Simulation summary

* TiNb2Mn4Al in P4/mmm, tetragonal, element: Al, hole: whole: r²SCAN, with a whole hole (remark: may be 1 to 2 eV off in a magnet with no gap) first-inflection energy of the aluminum K absorption edge with a full 1s core hole 1558.8 eV, Al K-edge first-peak energy with a full core hole 1566.2 eV, Al K-edge XANES main peak position with a full core hole 1566.2 eV